According to rev-vdW-DF2, Ru(C2H5)Cp(CO)2 adsorbed on Ru(10-15) precovered with 1.8 (Cp) per nm² (1.69 nm² cell) has a shortest Ru(adsorbate)–Ru(surface) bond length of 2.66 Å, a minimum adsorbate–surface C–Ru distance of 1.96 Å, a minimum adsorbate–surface O–Ru distance of 2.29 Å, a longest ruthenium-carbon bond length in the adsorbate of 2.30 Å, a longest carbon-carbon bond length in the adsorbate of 1.52 Å and a longest carbon-oxygen bond length in the adsorbate of 1.23 Å.